First-principles data

According to DFT-r2SCAN, orthorhombic LuFeB4 (No. 55) has an avg. Bader charge (Lu) of 1.76 e, an avg. Bader charge (Fe) of 0.47 e and an avg. Bader charge (B) of -0.56 e.
According to DFT-r2SCAN, orthorhombic AgScSnSe3 (No. 63) has a silver 4d occupation number per atom of 9.8, a VBM-referenced center of mass of the occupied Ag 4d partial DOS of -4.15 eV, a scandium 3d occupation number per atom of 1.6, a tin 5s occupation number per atom of 1.8, a VBM-referenced center of mass of the occupied Sn 5s partial DOS of -6.16 eV and a tin 5p occupation number per atom of 1.9.
According to r2SCAN+U, monoclinic Co7(TeO3)4Br6 (No. 15) has an atomic volume of 18.8 Å^3/atom.
At the DFT-r2SCAN level, PrTl3 (Pm-3m) shows an ε1 at 633 nm of -16 and an Im(ε) at 633 nm of 21.
According to r2SCAN+rVV10, Ac3SiSe2 (Immm) has a calculated bandgap energy of 0.00 eV.
At the DFT-HSE06 level, 4H-BaSrMn2O6 shows a largest absolute integrated magnetization in any Mn atomic sphere of 2.58 μ_B.
According to DFT-r2SCAN, RhAuZn2 (P4/mmm) (remark: elastically unstable) has a 11 component of the elastic stiffness tensor in Voigt notation of 174 GPa, a 12 component of the elastic stiffness tensor in Voigt notation of 180 GPa, a 13 component of the elastic stiffness tensor in Voigt notation of 127 GPa, a 33 component of the elastic stiffness tensor in Voigt notation of 252 GPa, a 44 component of the elastic stiffness tensor in Voigt notation of 69.8 GPa and a 66 component of the elastic stiffness tensor in Voigt notation of 87.8 GPa.
According to DFT-r2SCAN, hexagonal BaAgZn (No. 187) (remark: metallic, and in good metals electrons carry most of the heat) has a Wiedemann–Franz estimate of κe at room temperature of 30 W/m·K, a K/μ of 3.71, a longitudinal sound velocity of 2.80 km/s, a shear sound velocity of 1.24 km/s, an average sound velocity of 1.40 km/s, a Debye temperature of 136 K and a minimum lattice contribution to the thermal conductivity of 0.31 W/m·K.
At the r2SCAN+U level, inverse spinel CuGa2O4 (No. 91) shows a copper 3d occupation number per atom of 9.2, a VBM-referenced center of mass of the occupied Cu 3d partial DOS of -3.35 eV, a gallium 4s occupation number per atom of 0.5, a VBM-referenced center of mass of the occupied Ga 4s partial DOS of -6.36 eV, a gallium 4p occupation number per atom of 0.7 and a VBM-referenced center of mass of the occupied Ga 4p partial DOS of -4.33 eV.
According to DFT-r2SCAN, triclinic Rb3Ag(PO4)2 (No. 2) has a hole effective mass at 5° from the normal to the ab plane of 3.4 mₑ, a hole effective mass at 8° from the a axis of 10 mₑ and a hole effective mass at 9° from the normal to the ac plane of 27 mₑ.
At the DFT-r2SCAN level, hexagonal YCdIn (No. 186) shows an ε1 at 633 nm of -1.4 and an Im(ε) at 633 nm of 20.
At the r2SCAN shifted to the HSE06 gap level, monoclinic Pb2TmSbO6 (No. 12) (remark: 4f levels left out) shows a photon energy hν at the 1 per micron onset of direct absorption of 3.58 eV, a calculated onset–gap separation (E_onset − E_gap) of 0.16 eV, a photon energy hν at the 10 per micron onset of direct absorption of 4.46 eV, an α at 589 nm (direct transitions only) of 0.00 per μm and a limiting efficiency of a 0.5-micrometre-thick solar cell based on the direct absorption spectrum of 0.8 %.